Computed values

Task: estimate the r2SCAN+rVV10 result for Cs2TlYI6 (P2_1/c, monoclinic).
Answer: shear modulus 5 GPa and Young's modulus 14 GPa

Q: What does r2SCAN meta-GGA give for HgCd2F6 (P-3m1)?
A: The electronic permittivity by r2SCAN is 2.88.

Task: estimate the r2SCANh result for W4Te11SeO48 (P-1, triclinic).
Answer: calculated band gap 3.1 eV

Task: estimate the r2SCAN meta-GGA result for the Co7AlO12 (10-11) surface (R-3, rhombohedral) (spin-paired calculation).
Answer: surface energy 1.8 J/m2